HfV2B6 (hafnium vanadium boride) (space group P6/mmm, no. 191), (10-10)-oriented surface, 4.6 Å film | SevenNet-l3i5 (machine-learned potential) | γ_surf 3.22 J m-2
(11-20) BeZn3S2Se2 surface (space group R3m, no. 160), 9.5 Å film | HSE03 | electron affinity χ 3.19 eV
NaFe2BiO6 (sodium iron bismuth oxide) (space group R3, no. 146), neutral Bi-site vacancy (V_Bi), 40-atom cell | PBEsol+DMFT | largest local d moment surviving at long times in the paramagnet 3.496 μ_B | maximum instantaneous local moment of a d shell 3.696 μ_B
NiVO4 (nickel vanadium oxide) (space group C2/c, no. 15) | BLYP (remark: doubtful: the gap is so narrow that the bands may be inverted) | harmonic mean of the directional hole effective masses 2.359 m_0